MnV₁₁N₆H₂ in P1 by PBEsol → volume per atom 9 Å³ per atom
Mg₃TiSe₅ in P2₁/m by r2SCAN+rVV10 → theoretical energy band gap 0.1 eV
V₃Mn₄Ga in P4/mmm by r2SCAN → net magnetic moment μ 0.5 μB/atom
NaLi₇I₈ in Fm-3m by r2SCAN → formation energy per atom -1.4 eV per atom
Ag2HfO3 in P63cm, no spin by r2SCAN → ρ 8.03 g/cm3, crystal binding energy relative to isolated atoms 5.38 eV per atom
Fe₄AlGeO₈ in R3 by r2SCAN → shear modulus 80 GPa, modulus of elasticity 211 GPa
Ba₃RhAs₃ in C2/m, no spin by r2SCAN → volume per atom 31 Å³ per atom
Hf₃Mn₂GaN in Fd-3m, double counting: fixed, bands: r2scan, kelvin: 600 by r2SCAN+DMFT at 600 K with a fixed double counting → DMFT magnetic-ion character of the band-edge states (lesser of the two edge values, 0 if there is no gap or a broad band defines it) 0.00 %
(011) KFeO₂ surface in Fdd2 by r2SCAN → surface energy γ 0.6 J/m2
NiPt₅In₂ in I4/mmm by r2SCAN → formation energy per atom -0.4 eV per atom
Ni2Ge in P63/mmc by r2SCAN → formation energy per atom -0.2 eV per atom [measured: Ni2Ge (Pnma): formation enthalpy = -111 kJ/mol, or -0.383 eV/atom]
TiCo₂Zn in Fm-3m by r2SCAN → ρ 7.85 g/cm3, crystal binding energy relative to isolated atoms 4.17 eV per atom, electronic density of states at the Fermi level N(E_F) 0.454 per eV per atom
chalcopyrite AgAlTe₂ by the RPA on formation and cohesion (on r2SCAN's orbitals) → ACFDT-RPA formation energy -0.48 eV per atom, RPA cohesive energy 3.08 eV per atom
CuGaSi₂ in P3m1 by r2SCAN → ρ 4.47 g/cm3, energy relative to competing phases 47 meV/atom, crystal binding energy relative to isolated atoms 4.03 eV per atom, electronic density of states at the Fermi level N(E_F) 0.16 per eV per atom
TiMo₂In in P4/nmm by r2SCAN → volume per atom 18 Å³ per atom
ZrTi₂Nb in Pmm2 by r2SCAN → net magnetic moment μ 0.0 μB/atom
Zn2SnSe4 in I-42m by HSE06 → formation energy per atom -0.7 eV per atom
perovskite SrHfS₃ by r2SCANh → net magnetic moment μ 0.0 μB/atom
MgAl₂S₄ in Pmn2₁ by r2SCAN → formation energy per atom -1.4 eV per atom
YScMnNiIr in Pmmm by r2SCAN → max. atomic moment 3.76 Bohr magnetons, saturation magnetization 0.00 T, magnitude of the spin polarisation of the Fermi-level density of states 0.00 %, energy change from FM to the most stable non-FM ordering -54 meV per magnetic atom
tetragonal CoSe in P4/nmm by r2SCAN → ρ 5.92 g/cm3, energy relative to competing phases 94 meV/atom, crystal binding energy relative to isolated atoms 3.84 eV per atom, electronic density of states at the Fermi level N(E_F) 0.78 per eV per atom [measured: CoSe (B8, P63/mmc): density = 7.647 g/cm³; CoSe (P63/mmc): cohesive energy = 721 kJ/mol, or 3.74 eV per atom (heats of formation)]
Ag₂CuO(SeO₃) in Pc by r2SCAN+rVV10 → ρ 6.49 g/cm3, energy relative to competing phases 48 meV/atom, crystal binding energy relative to isolated atoms 3.67 eV per atom
Sr₂MoO₄ in Cmce by r2SCAN+U → max. atomic moment 1.01 Bohr magnetons, saturation magnetization 0.00 T, energy change from FM to the most stable non-FM ordering -84 meV per magnetic atom
Ca₂GaSnN₃ in Pnma by r2SCAN → ρ 4.96 g/cm3, energy relative to competing phases 43 meV/atom, crystal binding energy relative to isolated atoms 4.25 eV per atom
RbTlI₂Br₂ in Pnna, start: r²SCAN by G₀W₀@r2SCAN → lowest direct QP gap from one-shot GW starting from r2SCAN 3.85 eV, E_g,dir − E_g (G0W0 on r2SCAN) 0.00 eV
rhombohedral BiFeO₃ by HSE06 → max. atomic moment 3.93 Bohr magnetons, saturation magnetization 0.00 T, energy change from FM to the most stable non-FM ordering -188 meV per magnetic atom [measured: ordered moment = 3.75 μB (R3c, for Fe); BiFeO3 (R3c): saturation magnetisation = 0.0146 T (nanostructure, 300 K, weak ferromagnetism, nanocrystalline film, from hysteresis loop)]
GeW₂O₆ in P2₁/m by r2SCAN → net magnetic moment μ 0.0 μB/atom
Ti6MnGe in C2/m by r2SCAN → volume per atom 16 Å³ per atom
In₅As₄P in R3m by r2SCAN+rVV10 → net magnetic moment μ 0.0 μB/atom
Ca2MnAl3 in P63/mmc, double counting: fixed, bands: pbesol, kelvin: 600 by PBEsol+DMFT at 600 K with a fixed double counting → DMFT magnetic-ion character of the band-edge states (lesser of the two edge values, 0 if there is no gap or a broad band defines it) 0.00 %, DMFT average long-lived local moment per Mn atom 3.24 Bohr magnetons
NaHgAs in P21/m by r2SCAN+rVV10 → bulk modulus K 21 GPa
(102) BaCdO₂ surface in I-42d by r2SCAN → ionization potential (IP) 3.8 eV